Calculated properties

Task: estimate the GW (G0W0@LDA) result for NbKSe₃ (space group R3m).
Answer: calculated smallest direct gap 1.259 eV

Task: estimate the DFT-PBEsol result for HfBa₂O₄ (space group I4/mmm).
Answer: calculated smallest direct gap 3.558 eV

Task: estimate the HSEsol result for cubic perovskite SrCsF₃.
Answer: calculated smallest direct gap 8.514 eV

Task: estimate the GW (G0W0@LDA) result for KF (space group Fm-3m) (+1.6% biaxial strain in the (001) plane).
Answer: calculated smallest direct gap 10.03 eV
In experiments on unstrained KF (rock-salt, Fm-3m), the band gap is 11.0 eV (approximate).

Q: What does HSE06@PBE give for TeBr2 (space group P42/mnm) (on the lattice of TeI2)?
A: The calculated smallest direct gap is 1.075 eV.

Q: What does PW91 give for GaScO₃ (space group R3c) (at 10 GPa)?
A: The calculated smallest direct gap is 4.253 eV.

Task: estimate the DFT-r2SCAN result for TiHfSi₂C₄ (space group P3m1) (-1.5% biaxial strain in the (0001) plane).
Answer: calculated smallest direct gap 1.255 eV

Task: estimate the DFT-PBE result for NbTaO₅ (space group P2₁/m).
Answer: calculated smallest direct gap 2.960 eV

Task: estimate the mBJ result for AlInY₃N₅ (space group Cm).
Answer: calculated smallest direct gap 2.478 eV

Task: estimate the HSE06@PBE result for HfAl₂PbO₆ (space group P4/mmm) (at 2 GPa).
Answer: calculated smallest direct gap 4.130 eV

Q: What does PBE0@PBE give for YSi₂TaO₈ (space group I-4m2)?
A: The calculated smallest direct gap is 6.249 eV.

Q: What does PW91 give for ordered Ga₀.₃₇₅Al₀.₆₂₅As (space group P3m1) (P3m1 order with 25% unlike pairs)?
A: The calculated smallest direct gap is 1.137 eV.